DFT results

According to DFT-LDA, K3W2OBr10 (I4/mmm, #139) (remark: doubtful) has a DOS within ~0.4 eV of E_F of 0.590 states/eV per atom.
At the GFN1-xTB (tight binding) level, ordered Ge0.5Si5.5C (R3m, #160) (+1.2% biaxial strain parallel to (0001)) shows a DOS within ~0.4 eV of E_F of 0.113 states/eV per atom.
According to GGA-PBE, La4Pt3O10 (I4/mmm, #139) (remark: doubtful) has a DOS within ~0.4 eV of E_F of 0.142 states/eV per atom.
According to GFN1-xTB (tight binding), NbMo3S4Se4 (P3m1, #156) (+1.5% biaxial strain parallel to (0001)) (remark: doubtful: it relaxed to a cell whose proportions differ from the given one's by over 8%) has a DOS within ~0.4 eV of E_F of 0.293 states/eV per atom, a strain energy per atom of 4.096 meV atom⁻¹ and a mean biaxial stress (tension positive) of 2.219 GPa.
According to WC, ordered W0.5Mo0.5 (I41/amd, #141) has a DOS within ~0.4 eV of E_F of 0.577 states/eV per atom.
At the GGA-PBE level, ordered Si0.5Sn0.5 (C222, #21) shows a DOS within ~0.4 eV of E_F of 0.446 states/eV per atom.
At the GGA-PBE level, YInGaP3 (C2/m, #12) shows a DOS within ~0.4 eV of E_F of 0.366 states/eV per atom.
According to DFT-LDA, CaCeCuO4 (Aem2, #39) ((001)-plane biaxial strain: +1%, cell clamped out of plane) has a DOS within ~0.4 eV of E_F of 0.345 states/eV per atom, a strain energy per atom of 1.985 meV atom⁻¹ and a mean biaxial stress (tension positive) of 3.155 GPa.